Simulation summary

## diamond cubic Si (Fd-3m), Zn on Si's site next to interstitial H, charge 0, spin 1/2, about C1 symmetry, nucleus: Si with 3 Si at 2.32 to 2.35 Å and 1 Zn at 2.39 Å, with the most spin
DD-PBE0 on HSE06 geometries results
remark: probably depends on the cell's size
net spin on the atom (in its Voronoi cell): 0.141 electrons